Q: What does PBEsol give for BaFe₂SnO₆ [R3] (remark: doubtful)?
A: The electron effective mass m* is 0.66 m_0.

Task: estimate the PBE result for SrAl2TiO6 [R32].
Answer: electron effective mass m* 1.35 m_0

Task: estimate the PBE result for Ti2N2O [Cmc21].
Answer: electron effective mass m* 0.94 m_0

Q: What does PBEsol give for In₂Y₃Al₃N₈ [Cm]?
A: The electron effective mass m* is 0.24 m_0.

Task: estimate the PBE+D3 result for Al10P8SbAs [Pm] (on the lattice of Ga10P8SbAs) (remark: doubtful).
Answer: electron effective mass m* 0.32 m_0

Q: What does LDA give for GeSi7 [P-4m2] (remark: doubtful)?
A: The electron effective mass m* is 0.36 m_0.

Q: What does PBE give for Ba₂SrTi₃O₉ [Cm] (biaxially strained by +0.5% in the (001) plane)?
A: The electron effective mass m* is 1.26 m_0.

Q: What does vdW-DF2 give for Cd2SSe [R3m] (+5.4% shear strain between [11-20] and [0001]) (remark: doubtful: the gap is so narrow that the bands may be inverted)?
A: The electron effective mass m* is 0.05 m_0.

Q: What does PBEsol give for KHfPBr₂ [P6̄m2]?
A: The electron effective mass m* is 1.27 m_0.

Task: estimate the r2SCAN result for Zr₃N₂O₃ [Cmc2₁].
Answer: electron effective mass m* 1.33 m_0

Q: What does r2SCAN give for SiO2 [Fd-3m]?
A: The electron effective mass m* is 0.60 m_0.
Experiment gives SiO2 (amorphous) an electron mass of 0.5 m_e (film, tunnelling effective mass, thermally grown thin oxide, Fowler-Nordheim tunnelling).

Task: estimate the revPBE result for AsNbO₄ [Pna2₁].
Answer: electron effective mass m* 3.13 m_0

Task: estimate the PBEsol result for Ga₃P₂As [P3m1] (remark: doubtful).
Answer: electron effective mass m* 0.09 m_0

Q: What does PBE give for Ge3Si3N8 [Pm] (-1.2% biaxial strain in the (100) plane)?
A: The electron effective mass m* is 0.37 m_0.

Task: estimate the PBEsol result for 4H-elemental silicon (biaxially strained by +1% in the (112̄0) plane).
Answer: electron effective mass m* 0.31 m_0
In experiments on unstrained Si (phase not stated), the electron mass is 0.19 m_e (smallest effective mass).

Task: estimate the PBE result for Sc₂GaAlO₆ [Cm] (at 7.5 GPa).
Answer: electron effective mass m* 0.54 m_0

Q: What does PBE give for orthorhombic zinc silicon nitride (uniaxial [100] strain of -1.5%)?
A: The electron effective mass m* is 0.37 m_0.

Q: What does PBEsol give for cinnabar-type HgSe [P3121]?
A: The electron effective mass m* is 1.14 m_0.
When HgSe (F-43m) is measured, the electron mass is 0.03 m_e (density-of-states).

Q: What does r2SCAN give for Ba₂YInSe₅ [Cmc2₁] (biaxially strained by -0.5% in the (001) plane)?
A: The electron effective mass m* is 0.25 m_0.

Q: What does rev-vdW-DF2 give for Ge₈S₂Se₅Te [Pm] (uniaxial [100] strain of -1%)?
A: The electron effective mass m* is 0.27 m_0.

Q: What does GLLB-SC give for Sr₂ZnN₂ [I4/mmm] (biaxially strained by -2% in the (100) plane) (remark: doubtful)?
A: The electron effective mass m* is 0.44 m_0.

Q: What does LDA give for Sc2Se2Te [R-3m]?
A: The electron effective mass m* is 0.62 m_0.

Q: What does PBEsol+D3(BJ) give for Lu₄Ag₂LiCuS₈ [Cm] (biaxially strained by -2.25% in the (001) plane) (remark: doubtful)?
A: The electron effective mass m* is 0.81 m_0.

Task: estimate the mBJ result for Cs₃KAg₂Bi₂ [Pm].
Answer: electron effective mass m* 0.26 m_0